Simulation summary

With r2SCAN+rVV10, we obtain for Al₂Pt₂BaLi(011̄2) in P3̄m1 a surface energy σ of 1.1 J m⁻².

Calculations on NiBaP(201) in Pnma (spin polarisation off) with DFT (r2SCAN) yield a surface energy σ of 0.8 J m⁻².

Calculations on Be₂Pt(111) in Fd3̄m with DFT (PBE) yield a surface energy σ of 1.7 J m⁻².

With DFT (PBE), we obtain for β-ThSi₂(202̄1) a surface energy σ of 1.0 J m⁻².

Calculations on the (111) surface of HfPd in Cmcm with DFT (r2SCAN) yield a surface energy σ of 1.7 J m⁻².

With DFT (r2SCAN), we obtain for NiBaSi(103) in Pnma (spin polarisation off) a surface energy σ of 0.8 J m⁻².

With r2SCAN+rVV10, we obtain for SnHfS₃(100) in Pnma a surface energy σ of 0.3 J m⁻².

With DFT (PBE), we obtain for AlBaSi(0001) in P6̄m2 a surface energy σ of 0.8 J m⁻².

Calculations on RuYGe(001) in P4/nmm with DFT (r2SCAN) yield a surface energy σ of 0.7 J m⁻².

With DFT (PBE), we obtain for the (110) surface of BaRu4B4 in P42/n (another cut) a surface energy σ of 1.5 J m⁻².

With r2SCAN+rVV10, we obtain for TaTi₂CuS₆(0001) in R3̄ a surface energy σ of 0.5 J m⁻².

With DFT (r2SCAN), we obtain for Ta₂B(211) in I4/mcm a surface energy σ of 3.2 J m⁻².

With DFT (r2SCAN), we obtain for the (001) surface of Nd8HgS9F8 in I4/mmm a surface energy σ of 0.3 J m⁻².

With DFT (r2SCAN), we obtain for ordered Ga₀.₅Al₁.₅O₃(011̄2) in R3 a surface energy σ of 1.9 J m⁻².

Calculations on Ga₂Ni₂Ge(0001) in P3̄m1 (spin polarisation off) with DFT (r2SCAN) yield a surface energy σ of 1.0 J m⁻².

Calculations on BiTlTe₂(0001) in R3̄m with DFT (r2SCAN) yield a surface energy σ of 0.2 J m⁻².